Computed values

We ran MACE-MPA-0 (machine-learned potential) on a neutral V_N center in hexagonal Ca2NCl (P63/mmc, No. 194) (supercell size: 32 atoms, reference: pure elements) and found that its formation enthalpy is 3.89 eV.